Compound; Symmetry; System; Theory; Remark; Result
Ru5Ir; R32; -3% uniaxial strain along [11-20]; vdW-DF-C09; -; "mean density of states in a window of roughly ±0.2 eV centred on E_F 0.820 states/eV per atom; elastic strain energy 21.17 meV atom⁻¹; longitudinal stress in uniaxial tension (+) or compression (−) -17.46 GPa"
MgO3Ru; R-3; -; PBE; -; "mean density of states in a window of roughly ±0.2 eV centred on E_F 0.369 states/eV per atom; near-E_F spin polarization -94.25 %; largest atomic spin magnetic moment 1.514 Bohr magnetons"
CuZn3Sn2; Pmm2; +1% biaxial strain in the (100) plane; PBEsol; -; "mean density of states in a window of roughly ±0.2 eV centred on E_F 0.310 states/eV per atom; average in-plane stress (tensile positive) 1.342 GPa"
SiPd; I-4m2; -; revPBE; -; mean density of states in a window of roughly ±0.2 eV centred on E_F 0.538 states/eV per atom
LaS4V; P2/m; -; PBE+D3(BJ); -; "mean density of states in a window of roughly ±0.2 eV centred on E_F 0.670 states/eV per atom; near-E_F spin polarization 88.33 %; largest atomic spin magnetic moment 1.651 Bohr magnetons"
AsMoP; Cmc21; under uniaxial strain of +3.6% in the [100] direction; r²SCAN; -; "mean density of states in a window of roughly ±0.2 eV centred on E_F 0.194 states/eV per atom; elastic strain energy 14.40 meV atom⁻¹; longitudinal stress in uniaxial tension (+) or compression (−) 8.002 GPa"
S2Se2TiW; -; isolated sheet; PBEsol; -; mean density of states in a window of roughly ±0.2 eV centred on E_F 0.452 states/eV per atom
Mn6N2OsPt; P4/mmm; -; PBE; doubtful; "mean density of states in a window of roughly ±0.2 eV centred on E_F 0.660 states/eV per atom; near-E_F spin polarization 8.21 %; largest atomic spin magnetic moment 3.236 Bohr magnetons"
TaMo2; I4/mmm; on the lattice of WMo2; PW91; -; mean density of states in a window of roughly ±0.2 eV centred on E_F 0.427 states/eV per atom
CoFeNi; Imm2; under uniaxial strain of +1% in the [010] direction; PBEsol; -; "mean density of states in a window of roughly ±0.2 eV centred on E_F 1.118 states/eV per atom; Fermi-surface average of v_F 2.502 10⁵ m/s; near-E_F spin polarization -65.59 %; largest atomic spin magnetic moment 2.508 Bohr magnetons; elastic strain energy 0.531 meV atom⁻¹; longitudinal stress in uniaxial tension (+) or compression (−) 1.567 GPa"
TaCoNiAl; P4mm; -; PBE; -; "mean density of states in a window of roughly ±0.2 eV centred on E_F 0.715 states/eV per atom; Fermi-surface average of v_F 3.325 10⁵ m/s; orientationally averaged unscreened plasma frequency 4.711 eV; ab-plane unscreened plasma frequency 5.167 eV; Drude plasma frequency for light polarized along c 3.633 eV; directionally averaged resistivity–mean free path product 9.118 10⁻¹⁶ Ω m²"
Ni6BSi2; P-62m; +0.8% biaxial strain in the (10-10) plane; PBEsol; -; "mean density of states in a window of roughly ±0.2 eV centred on E_F 0.443 states/eV per atom; elastic strain energy 1.072 meV atom⁻¹; average in-plane stress (tensile positive) 2.366 GPa"